Simulation summary

With phonons alone in PBEsol, at 300 K, we obtain for Os₂BaP₂ in I4/mmm an electron mean free path λ (300 K) of 8.1 nm.

With r2SCAN+rVV10, from the optical spectrum, we obtain for NbTi₂NaS₆ in P-31m a ħω_p (Drude) of 3.20 eV.